DFT results

We ran HSE12s on the point defect In_Al in La5Pd2Al in Fmmm (1/4 substitution) and found that its density of electronic states g(E) within roughly 0.4 eV on either side of the Fermi level is 0.961 states/eV per atom.
We ran HSE06 on As substituting for Zn in LiNbO3-type ZnGeO3 in R3c (1 in 8) (remark: doubtful: it includes the strain energy of another functional's geometry) and found that its substitutional energy is 4.66 eV.